Calculated properties

MACE-MPA-0 (machine-learned potential) predicts that Li$_2$HgGeS$_2$Te$_2$ [C2, no. 5] (remark: without LO-TO splitting) has a maximum zone-center phonon frequency (no LO-TO splitting) of 334 cm⁻¹.